Calculated properties

An iridium atom occupying an aluminum lattice site in Al7BN8 (Cm, #8) (an ordered alloy, on the 4b site with 4 N neighbours at a mean 1.90 Å) was studied in r²SCAN, where its Bader charge of the Ir atom (defect charge -4) equals -1.28 e.